First-principles data

We ran rev-vdW-DF2 on ZrCp(NMe2)3 adsorbed on TiN(111), with a full layer of O in the places of the next N (molecularly adsorbed at 0.68 per nm²) (remark: an idealized termination; a bond of the surface opens) and found that its min. d(N–Ti), adsorbate N to surface Ti is 2.04 Å.
We ran r2SCAN+rVV10 on NH₂ on hydroxylated anatase TiO₂(001) with 4.7 terminal OH per nm² (molecularly adsorbed at 0.78 per nm²) (remark: the real surface's reconstruction is left out) and found that its min. d(N–Ti), adsorbate N to surface Ti is 2.23 Å and its maximum change in N–H bond length upon adsorption is -0.005 Å.